First-principles data

| formula | system | theory | remark | result |
|---|---|---|---|---|
| BH3(ads) on clean Ru(0001) | molecular adsorption, coverage 0.99 nm⁻² | rev-vdW-DF2 | the same calculation in r2SCAN+rVV10 missed its lab check; counts from the monomer, though the vapour can be largely dimers | adsorption energy (negative if bound) -3.00 eV |
| H2* on (CH3)3CN-precovered Mo(110), 2.9 (CH3)3CN nm⁻² | surface cell area 1.75 nm² | rev-vdW-DF2 | this method missed its lab check on clean surfaces; an adsorbed state may be short-lived; it may split as it lands | adsorption energy E_ads (negative = bound) -0.37 eV |
| atomic Cl adsorbed on bare anatase TiO2(101) | adsorbate density 0.86 nm^-2 | ωB97M-V//r2SCAN+rVV10 | not checked against measurements | adsorption energy (negative if bound) -0.35 eV; Ead referenced to 0.5 Cl2 0.90 eV |
| HNMe2 adsorbed on chlorinated monoclinic HfO2(-111), with 2.3 terminal Cl and 6.9 bridging Cl per nm² | coverage 0.76 per nm², intact | r2SCAN+rVV10 | not checked against measurements | adsorption energy (negative if bound) -0.56 eV |
| MeCHO adsorbed on amorphous SiO2 with 4.1 OH per nm² | molecular adsorption, coverage 0.69 nm⁻² | ωB97M-V//r2SCAN+rVV10 | the same calculation in r2SCAN+rVV10 missed its lab check; one small patch, and a learned potential made the glass; the surface is metastable, as it has a lower form; at best metastable, as a reacted form is lower in r2SCAN+rVV10 | adsorption energy (negative if bound) -0.96 eV |
| aniline adsorbed on Si(100)-(2×1), with one F on each dimer atom | coverage 0.85 per nm², intact | rev-vdW-DF2//r2SCAN+rVV10 | not checked against measurements | adsorption energy (negative if bound) -0.46 eV |
| atomic Br adsorbed on hydroxylated α-Al2O3(0001), with 15.3 bridging OH per nm² | adsorbate density 0.73 nm^-2 | ωB97M-V//r2SCAN+rVV10 | not checked against measurements | adsorption energy (negative if bound) -0.65 eV; Ead referenced to 0.5 Br2 0.37 eV |
| XeF2 adsorbed on bare rutile SnO2(110) | coverage 0.78 per nm², intact | ωB97M-V//r2SCAN+rVV10 | not checked against measurements; depends on the slab's thickness; at best metastable, as a reacted form is lower in r2SCAN+rVV10 | adsorption energy (negative if bound) -1.38 eV |
| P(CH3)3 adsorbed on Al-terminated θ-CuAl2(001) precovered with 10.9 Al per nm² | surface cell area 1.46 nm² | rev-vdW-DF2 | this method missed its lab check on clean surfaces | adsorption energy E_ads (negative = bound) -1.22 eV; change in adsorption energy relative to the clean surface (positive = weaker binding) -0.03 eV |
| CO adsorbed on (111)-oriented NiSi with Ni/Si termination after predeposition of 5.2 Si atoms/nm² | surface cell area 1.16 nm² | RPBE//rev-vdW-DF2 | the same calculation in rev-vdW-DF2 missed its lab check on clean surfaces | adsorption energy E_ads (negative = bound) -0.51 eV; change in adsorption energy relative to the clean surface (positive = weaker binding) 0.18 eV |
| GaMe3 adsorbed on TiN(111), with a full layer of O in the places of the next N | coverage 1.08 per nm², intact | r2SCAN+rVV10 | not checked against measurements; an idealized termination; at best metastable, as a reacted form is lower in r2SCAN+rVV10 | adsorption energy (negative if bound) -0.58 eV |
| CH3CCH on Si-terminated tetragonal MoSi2(112) | - | RPBE//rev-vdW-DF2 | the same calculation in rev-vdW-DF2 missed its lab check | adsorption energy E_ads (negative = bound) -1.28 eV; reaction energy of formation from gaseous CH4 and gaseous H2 3.69 eV |
| RhH(PF3)4* on Al/Rh-terminated RhAl(110) | - | rev-vdW-DF2 | this method missed its lab check | adsorption energy E_ads (negative = bound) -0.58 eV; formation energy referenced to solid Rh and gas-phase HF, PH3 and H2 -8.07 eV |
| AlMe3 adsorbed on bare CoSi2(111), ending in a Si-Co-Si trilayer | coverage 0.91 per nm², intact | rev-vdW-DF2 | not checked against measurements; counts from the monomer, though the vapour can be largely dimers; at best metastable, as a reacted form is lower in r2SCAN+rVV10 | adsorption energy (negative if bound) -0.64 eV |
| SiO on the (111) surface of iridium | - | optB88-vdW//rev-vdW-DF2 | the same calculation in rev-vdW-DF2 missed its lab check | adsorption energy E_ads (negative = bound) -2.85 eV; ΔEf (vs. H2O(g), SiH4(g), H2(g)) -1.62 eV |
| AlCl adsorbed on Cu(111) | - | r2SCAN+rVV10//rev-vdW-DF2 | the same calculation in rev-vdW-DF2 missed its lab check | adsorption energy E_ads (negative = bound) -2.64 eV; formation energy referenced to solid Al and gas-phase HCl and H2 -1.87 eV |